r2SCAN+SOC run on Hf2InC (R3m) finished: computed VBM–CBM gap = 0.00 eV; vs observed: Hf2InC (211 MAX phase, P63/mmc): band gap 0 eV (a metal, no gap)